According to PBE0-D3(BJ) on r²SCAN+rVV10 geometries, the reaction Hf-N + H2O → Hf-OH + H-N of one molecule with one Hf-N bond in amorphous Hf2Si2O5N2 (at one 2.12 Å bond picked as typical, with the attacked Hf bonded to 3 O and 2 N, and the leaving N to 1 Si and 2 Hf at angles of 99° and 135° to the bond) (remark: a learned potential made the glass) has a calculated gamma-point energy gap of the simulation cell before exposure to the molecule of 4.96 eV and a calculated cell bandgap at the Γ point with the molecule adjacent, prior to reaction of 4.98 eV.
According to PBE0-D3(BJ) on r²SCAN+rVV10 geometries, the reaction Si-O + H2O → Si-OH + H-O of one molecule with one Si-O bond in phosphosilicate glass (PSG) with P:Si = 1:8 (Si$_{32}$P$_4$O$_{74}$ model) (single reaction site picked for a low TS: breaking bond 1.62 Å, first shell of attacked Si 4 O, first shell of leaving O 2 Si, angle at leaving atom 132°) (remark: the glass is a bond-switching model) has a calculated gamma-point energy gap of the simulation cell before exposure to the molecule of 7.85 eV, a calculated cell bandgap at the Γ point with the molecule adjacent, prior to reaction of 7.81 eV, a calculated supercell bandgap at the Γ point in the transition state of 7.86 eV and a calculated Γ-point band gap of the product supercell of 7.88 eV.